## hafnium oxide (HfO$_2$) (Pca2$_1$, No. 29), C$_{\mathrm{O}}$–Sc$_{\mathrm{Hf}}$, charge 0, spin 1/2, on the O site with 3 Hf at a mean 2.10 Å, about C1 symmetry, nucleus: O with 1 C at 1.42 Å, 1 Sc at 2.06 Å and 1 Hf at 2.14 Å, 1.42 Å from the atom with the most spin
PBEsol on HSE06 geometries results
remark: this charge is never the stable one; the electron may be partly the host's own
isotropic ¹⁷O hyperfine coupling a: -6.58 MHz
axial ¹⁷O hyperfine coupling b (A∥ = a + 2b): -21.9 MHz
quadrupole coupling eQVzz/h of ¹⁷O: -6.84 MHz
net spin on the atom (in its Voronoi cell): 0.137 electrons